First-principles data

PET-OMat-S (machine-learned potential) predicts that a neutral carbon-site vacancy in Hf₂CN in R3̄m (28-atom supercell, referenced to the pure elements) has a formation energy of 2.2 eV.